First-principles data

- bare amorphous InGaZnO4, Cl atom (bonded to B, and to Ga of the surface) of intact adsorbed BCl3, coverage 0.86 per nm²: HSE06 ΔSCF on r2SCAN+rVV10 geometries (remark: its lab check passed, but had no case like this; one small patch, and a learned potential made the glass; partly dissociated, with a bond stretched by over 18%; at best metastable, as a reacted form is lower) core-level Cl 2p3/2 binding energy (from the vacuum level of the adsorbate-free surface, calibrated to one measured line) 205.30 eV
- clean Rh(111), Cl atom (bonded to Nb) of intact adsorbed NbCl5, adsorbed at a surface density of 1.01 × 10¹⁴ per cm²: r2SCAN ΔSCF on r2SCAN+rVV10 geometries (remark: its lab check passed, but had no case like this; at best metastable, as a reacted form is lower; a charge-transfer final state, so the main line may lie higher) core-level Cl 2p3/2 binding energy (from the Fermi level, calibrated to one measured line) 197.47 eV
- amorphous SiO2 with 4.1 OH per nm², Cl atom (bonded to B; accepting an H bond from O; one of 3 alike) of intact adsorbed BCl3, coverage 0.69 per nm²: HSE06 ΔSCF on r2SCAN+rVV10 geometries (remark: its lab check passed, but had no case like this; one small patch, and a learned potential made the glass; the surface is metastable, as it has a lower form) core-level Cl 2p3/2 binding energy (from the vacuum level of the adsorbate-free surface, calibrated to one measured line) 205.14 eV
- bare Ir(111), Cl atom (in BCl2; bonded to B, and to Ir of the surface) of reacted BCl3 (split into BCl2 (on Ir) and Cl (on Ir)), coverage 0.98 per nm²: PBEsol ΔSCF on r2SCAN+rVV10 geometries (remark: its lab check passed, but had no case like this; other products may be lower) core-level Cl 2p3/2 binding energy (from the Fermi level, calibrated to one measured line) 199.20 eV
- Si(100)-(2×1):Cl with Cl–Si–Si–Cl dimers, surface Cl atom (bonded to Al of the adsorbate; 2.8 Å above the adsorbate-free surface's top heavy atom) beside reacted AlEt3 (split into C4H10AlCl (with Cl from the slab, with no bond to the surface) and C2H5 (on Si)), adsorbed at a surface density of 0.85 × 10¹⁴ per cm²: HSE06 ΔSCF on r2SCAN+rVV10 geometries (remark: its lab check passed, but had no case like this; other products may be lower) core-level Cl 2p3/2 binding energy (from the vacuum level of the adsorbate-free surface, calibrated to one measured line) 203.94 eV
- pristine RuAl(110), Cl atom (bonded to Al and 2 Ru of the surface) of reacted AlMe2Cl (split into C2H6Al (on Ru) and Cl (on Al and Ru)), adsorbed at a surface density of 1.00 × 10¹⁴ per cm²: RPBE ΔSCF on r2SCAN+rVV10 geometries (remark: its lab check passed, but had no case like this; other products may be lower) core-level Cl 2p3/2 binding energy (from the Fermi level, calibrated to one measured line) 198.90 eV
- clean CoSi2(111) surface with Si–Co–Si trilayer termination, Cl atom (in Cl3Ti; bonded to Ti) of reacted TiCl4 (split into Cl3Ti (on Co and Si) and Cl (on Co and Si)), adsorbed at a surface density of 0.91 × 10¹⁴ per cm²: RPBE ΔSCF on r2SCAN+rVV10 geometries (remark: its lab check passed, but had no case like this; other products may be lower) core-level Cl 2p3/2 binding energy (from the Fermi level, calibrated to one measured line) 197.80 eV
- hydroxylated monoclinic HfO2(-111) surface (2.3 terminal OH/nm², 2.3 bridging OH/nm²), Cl atom (bonded to Al) of intact adsorbed AlCl3, adsorbed at a surface density of 0.76 × 10¹⁴ per cm²: r2SCAN ΔSCF on r2SCAN+rVV10 geometries (remark: its lab check passed, but had no case like this) core-level Cl 2p3/2 binding energy (from the vacuum level of the adsorbate-free surface, calibrated to one measured line) 202.92 eV
- bare Ru(0001), Cl atom (bonded to Hf, and to 2 Ru of the surface; one of 2 alike) of intact adsorbed HfCp2Cl2, coverage 0.99 per nm²: r2SCAN ΔSCF on r2SCAN+rVV10 geometries (remark: its lab check passed, but had no case like this; at best metastable, as a reacted form is lower) core-level Cl 2p3/2 binding energy (from the Fermi level, calibrated to one measured line) 199.22 eV
- SiO2/Si(001) (model 2), added Cl atom (bonded to 2 Si at 2.25 to 2.26 Å with an angle of 105°; 0.2 Å into the Si from the interface) at a regular Si-Si bond with added Cl (charge +1; 1.5 Å into the Si from the interface) in a stack: HSE06 ΔSCF (remark: atoms' shifts narrowly missed their lab check; one small model of the interface; the named bond stays whole, and another breaks) core-level Cl 2p3/2 binding energy (from the valence band maximum of Si, calibrated to one measured line) 200.16 eV
- clean Mo(110), Cl atom (bonded to Si, and to Mo of the surface; one of 4 alike) of intact adsorbed Si2Cl6, adsorbed at a surface density of 0.89 × 10¹⁴ per cm²: r2SCAN ΔSCF on r2SCAN+rVV10 geometries (remark: its lab check passed, but had no case like this; at best metastable, as a reacted form is lower) core-level Cl 2p3/2 binding energy (from the Fermi level, calibrated to one measured line) 200.62 eV
- clean NiSi(010) (Pnma setting, b the shortest axis), Cl atom (in Cl4Si2; bonded to Si; one of 2 alike) of reacted Si2Cl6 (split into Cl4Si2 (on Ni and Si) and 2 × Cl (on Si)), adsorbed at a surface density of 0.89 × 10¹⁴ per cm²: RPBE ΔSCF on r2SCAN+rVV10 geometries (remark: its lab check passed, but had no case like this; the thin slab distorts; the surface is metastable, as it has a lower form; other products may be lower) core-level Cl 2p3/2 binding energy (from the Fermi level, calibrated to one measured line) 198.92 eV
- bare Al(111), Cl atom (in Cl2MoO2; bonded to Mo, and to Al of the surface) of reacted MoO2Cl2 (split into ClMo (on Al), 2 × O (on Al) and Cl (on Al)), coverage 0.91 per nm²: r2SCAN ΔSCF on r2SCAN+rVV10 geometries (remark: its lab check passed, but had no case like this; other products may be lower) core-level Cl 2p3/2 binding energy (from the Fermi level, calibrated to one measured line) 198.85 eV
- β-Si3N4(0001) with 6.0 NH2 and 6.0 NH per nm², Cl atom (in Cl3Hf; bonded to Hf; accepting an H bond from N; one of 2 alike) of the adsorbed product of the step N-H* + HfCl4 → N-HfCl3* + HCl, coverage 0.67 per nm²: r2SCAN ΔSCF on r2SCAN+rVV10 geometries (remark: its lab check passed, but had no case like this; the product may have lower forms) core-level Cl 2p3/2 binding energy (from the vacuum level of the adsorbate-free surface, calibrated to one measured line) 201.58 eV
- OH-terminated amorphous Al2O3 (7.2 OH nm⁻²), Cl atom (bonded to Nb; one of 5 alike) of intact adsorbed NbCl5, adsorbed at a surface density of 0.90 × 10¹⁴ per cm²: r2SCAN ΔSCF on r2SCAN+rVV10 geometries (remark: its lab check passed, but had no case like this; one small patch, and a learned potential made the glass; the surface is metastable, as it has a lower form) core-level Cl 2p3/2 binding energy (from the vacuum level of the adsorbate-free surface, calibrated to one measured line) 204.05 eV
- bare C54-TiSi2(001), Cl atom (bonded to Ti of the surface) of reacted TaCl5 (split into Cl4Ta (on Si and Ti) and Cl (on Ti)), coverage 0.64 per nm²: r2SCAN ΔSCF on r2SCAN+rVV10 geometries (remark: its lab check passed, but had no case like this; the thin slab distorts; the surface is metastable, as it has a lower form; other products may be lower) core-level Cl 2p3/2 binding energy (from the Fermi level, calibrated to one measured line) 198.06 eV
- bare GaAs(110), Cl atom (bonded to Mo; one of 2 alike) of intact adsorbed MoO2Cl2, coverage 0.74 per nm²: PBEsol ΔSCF on r2SCAN+rVV10 geometries (remark: its lab check passed, but had no case like this; less sure, as electrons probably drifted into a level that the hole pulls down) core-level Cl 2p3/2 binding energy (from the vacuum level of the adsorbate-free surface, calibrated to one measured line) 203.27 eV
- pristine AlN(10-10), Cl atom (in BCl2; bonded to B) of reacted BCl3 (split into BCl2 (on Al and N) and Cl (on Al)), adsorbed at a surface density of 1.08 × 10¹⁴ per cm²: HSE06 ΔSCF on r2SCAN+rVV10 geometries (remark: its lab check passed, but had no case like this; other products may be lower) core-level Cl 2p3/2 binding energy (from the vacuum level of the adsorbate-free surface, calibrated to one measured line) 206.25 eV
- pristine TiN(100), Cl atom (bonded to Ti of the surface) of adsorbed atomic Cl, adsorbed at a surface density of 0.86 × 10¹⁴ per cm²: PBEsol ΔSCF on r2SCAN+rVV10 geometries (remark: its lab check passed, but had no case like this) core-level Cl 2p3/2 binding energy (from the Fermi level, calibrated to one measured line) 198.07 eV
- bare Cu(111), Cl atom (bonded to 3 Cu of the surface) of the adsorbed product of the step MoO2Cl2 → MoO2Cl* + Cl*, coverage 1.14 per nm²: PBEsol ΔSCF on r2SCAN+rVV10 geometries (remark: its lab check passed, but had no case like this; the product may have lower forms) core-level Cl 2p3/2 binding energy (from the Fermi level, calibrated to one measured line) 198.38 eV
- Cl/Si0.5Ge0.5(100)-(2×1) with two Cl per dimer, one on each atom, surface Cl atom (bonded to Si; 0.1 Å below the surface's top heavy atom; one of 4 alike): PBEsol ΔSCF on r2SCAN+rVV10 geometries (remark: one random arrangement of the alloy) core-level Cl 2p3/2 binding energy (from the vacuum level, calibrated to one measured line) 204.67 eV
- gaseous chlorosilane (SiH3Cl), Cl atom (bonded to Si), isolated gas-phase molecule: PBEsol ΔSCF on r2SCAN+rVV10 geometries core-level Cl 2p3/2 binding energy (from the vacuum level, calibrated to one measured line) 206.28 eV, core-level Cl 2p3/2 binding-energy shift (relative to Cl bonded to H in gaseous HCl) -1.11 eV
- pristine GaN(10-10), Cl atom (in Cl2MoO2; bonded to Mo, and to Ga of the surface) of reacted MoO2Cl2 (split into ClMoO2 (on Ga and N) and Cl (on Ga)), adsorbed at a surface density of 1.01 × 10¹⁴ per cm²: r2SCAN ΔSCF on r2SCAN+rVV10 geometries (remark: its lab check passed, but had no case like this; other products may be lower) core-level Cl 2p3/2 binding energy (from the vacuum level of the adsorbate-free surface, calibrated to one measured line) 203.90 eV
- pristine anatase TiO2(101), Cl atom (bonded to Ti of the surface) of the adsorbed product of the step HfCl4 → HfCl3* + Cl*, adsorbed at a surface density of 0.86 × 10¹⁴ per cm²: HSE06 ΔSCF on r2SCAN+rVV10 geometries (remark: its lab check passed, but had no case like this; the product may have lower forms) core-level Cl 2p3/2 binding energy (from the vacuum level of the adsorbate-free surface, calibrated to one measured line) 203.19 eV